Computed values

Calculations on a vacancy–Be defect pair (V(Al)–Be(Al)) in wurtzite AlN (#186) (charge -1, spin 3/2, about Cs symmetry, nucleus: Al with 4 N at 1.87 to 1.89 Å, 5.02 Å from the atom with the most spin) with HSE06 (remark: a state with opposed spins is lower; the ground state is unsure; the sign means little, as η is near 1) yield a quadrupole coupling constant C_Q(²⁷Al) of -2.90 MHz and an EFG asymmetry parameter η of 0.91.